Calculated properties

formula; system; theory; remark; result
Si–N bond cleavage in the silicon nitride cluster model Si(NHSiH₃)₂(NH₂)-NH₂ by F⁻ with NH₄⁺ in aqueous solution; with 3 extra water molecules treated explicitly, 1 mol L⁻¹ preassembled etchant, via an associative pathway; B3LYP-D4/C-PCM; "this method missed its lab check; ωB97M-V's Si-N barriers are far below those from measured etch rates"; rise in G at 25 °C evaluated between the same two points as the ωB97M-V barrier 55.6 kJ mol⁻¹
uncovered (110) surface of GeO₂ with the rutile structure; ordered monolayer of the amine C12H27N (R-NH2 → RNH2*, R = dodecyl), 1-molecule cell, 2.8 molecules/nm²; optB88-vdW on rev-vdW-DF2 geometries; "not checked against measurements; sensitive to the slab's thickness"; average reaction energy per adsorbate (uncoated surface and gas as reference, negative = favourable) -3.16 eV